Simulation summary

## C-type yttrium sesquioxide, Sn_Y defect, charge -2, spin 1/2, on the Y site with 6 O at a mean 2.28 Å, about C3 symmetry, nucleus: Y with 6 O at 2.25 to 2.32 Å, 5.9 Å from the atom with the most spin, mean of 3 alike
DD-PBE0 on HSE06 geometries results
remark: this charge is never the stable one; the isotropic part lacks core polarization
A_iso(⁸⁹Y): -0.71 MHz
⁸⁹Y uniaxial hyperfine constant (A∥ − a_iso)/2: -0.10 MHz

## monoclinic zirconium(IV) oxide, (Y_Zr–C_O) defect complex, charge +2, spin 1/2, on the O site with 3 Zr at a mean 2.09 Å, about C1 symmetry, nucleus: Y with 6 O at 2.15 to 2.30 Å and 1 C at 2.67 Å, part of the defect, 2.67 Å from the atom with the most spin
HSE results
remark: the isotropic part lacks core polarization
A_iso(⁸⁹Y): 1.86 MHz
⁸⁹Y uniaxial hyperfine constant (A∥ − a_iso)/2: -0.23 MHz

## α-Al2O3 (R-3c), Y on Al's site next to Zn on Al's site, charge 0, spin 1/2, about C1 symmetry, nucleus: Y with 8 O at 2.07 to 3.04 Å, part of the defect, 4.19 Å from the atom with the most spin
HSE results
remark: the isotropic part lacks core polarization
A_iso(⁸⁹Y): -7.78 MHz
⁸⁹Y uniaxial hyperfine constant (A∥ − a_iso)/2: -2.60 MHz

## monoclinic hafnium(IV) oxide (P2_1/c, monoclinic), (Y_Hf–Al_Hf) defect complex, charge -1, spin 1/2, about C1 symmetry, nucleus: Y with 7 O at 2.14 to 2.53 Å, part of the defect, 2.53 Å from the atom with the most spin
DD-PBE0 on HSE06 geometries results
remark: this charge is never the stable one; the isotropic part lacks core polarization
A_iso(⁸⁹Y): -9.81 MHz
⁸⁹Y uniaxial hyperfine constant (A∥ − a_iso)/2: -2.11 MHz